## Hf2LiNa3Se6 (C2/m)
r2SCAN results
hole mass (along a): 0.48 m_e
hole mass (along b): 0.50 m_e
hole mass (normal to the ab plane): 4.8 m_e